W4C3Si5 (Cm, no. 8) was studied in PBE, where its mean distance from the C site to its 10 nearest neighbours equals 2.510 Å.